Calculated properties

1. conversion of adsorbed Hf(NH2)F4 to adsorbed Hf(HF)(NH)F3 on the Hf/N-terminated HfN(100) surface: r2SCAN+rVV10//rev-vdW-DF2 (remark: this method puts whole depositions too far uphill) reaction energy (each species adsorbed separately) 2.35 eV
2. monolayer WS2 capped with amorphous HfO2, W atom (bonded to 5 S at 2.37 to 2.40 Å; 2.4 Å from the defect's centre; 3.0 Å into the monolayer WS2 from the other interface) at an S vacancy (charge 0; 1.5 Å into the monolayer WS2 from the interface) in a stack: r2SCAN ΔSCF on HSE06+D3(BJ) geometries (remark: atoms' shifts narrowly missed their lab check; one small model of the interface) core-level W 4f binding-energy shift (relative to the mean line inside the monolayer WS2 without the defect) -0.08 eV
3. bare Mo(110), ordered monolayer of the carboxylic acid C8H8O2 (R-COOH → RCOO* + ½ H2, R = benzyl), 3.58 molecules per nm², 1 per cell: rev-vdW-DF2 (remark: this kind of calculation missed its lab check; such tilts were far too large; a carboxylate has bent over, and binds through its carbon too) tilt of the tails from the surface normal 39 degrees
4. tetragonal SrTiO3 (I4/mcm), Hg on Ti's site, charge -1, spin 1/2, about C1 symmetry, nucleus: O with 1 Ti at 1.91 Å, 1 Hg at 2.09 Å and 4 Sr at 2.56 to 3.04 Å, 2.09 Å from the atom with the most spin, mean of 2 alike: DFT-HSE06 (remark: this charge is never the stable one; some of the distortion may be the host's own) net p spin on the atom (in its PAW sphere) 0.153 electrons
5. the reaction TiF4* → TiF3* + F* on Al-terminated Al3Ti(110) precovered with 7.1 CH3 per nm², 1.4 nm² cell: r2SCAN+rVV10//rev-vdW-DF2 (remark: the same calculation in rev-vdW-DF2 missed its lab check on clean surfaces' barriers; the layer has a lower arrangement that the search missed; counts from the reactant's rearranged layer; the top may be too high, as its layer is in a higher form than the reactant's; the search may have missed a lower arrangement of the layer; the layer is metastable) energy of the transition state relative to the gas-phase reactant -0.80 eV, energy of the transition state less that on the clean surface, both relative to the gas 0.72 eV
6. Ni(NO) on (010)-oriented NiSi with a mixed Ni/Si terminating layer (crystal axes chosen so that b < a < c): r2SCAN+rVV10//rev-vdW-DF2 (remark: the same calculation in rev-vdW-DF2 missed its lab check) formation energy (against Ni(s), NH3(g), H2O(g) and H2(g)) 1.80 eV
7. fluorinated m-ZrO2(-111), F areal density 18.0 × 10¹⁴ cm⁻², ligand transfer F* + TiCl4 → Cl* + TiFCl3, which hands Cl to a top Zr atom (originally bonded to 5 F and 3 O; already with 1 Cl in place of as many F), surface unit cell of 1.33 nm²: RPBE//r2SCAN+rVV10 (remark: not checked against measurements; the starting surface has a lower form; the surface is metastable, as it has a lower form) energy of the most strongly bound state found (relative to the separated reactants) 0.70 eV
8. cubic BN, C–C complex (C(B)–C(B)), charge -1, spin 1/2, about C1 symmetry, nucleus: C with 1 C at 1.45 Å and 3 N at 1.47 to 1.49 Å, part of the defect, 1.45 Å from the atom with the most spin: DFT-HSE06 (remark: this charge is never the stable one) isotropic ¹³C hyperfine coupling a -20.2 MHz, axial ¹³C hyperfine coupling b (A∥ = a + 2b) -2.96 MHz, net spin on the atom (in its Voronoi cell) 0.004 electrons, net s spin on the atom (in its PAW sphere) -0.003 electrons, net p spin on the atom (in its PAW sphere) -0.007 electrons